DFT results

## monoclinic HfO2 (P21/c), Au(Hf), net spin 1 μB at charge 0 and 0 μB at charge -1
DD-r2SCAN results
remark: one charge is never the lowest (negative U); such values missed their lab check
relaxation energy (charge 0, from the geometry of charge -1): 1.31 eV
Huang Rhys factor (charge 0, from the geometry of charge -1): 41
effective phonon energy (charge 0, along the 0/-1 configuration coordinate): 27 meV
relaxation energy (charge -1, from the geometry of charge 0): 1.49 eV
Huang Rhys factor (charge -1, from the geometry of charge 0): 44
effective phonon energy (charge -1, along the 0/-1 configuration coordinate): 30 meV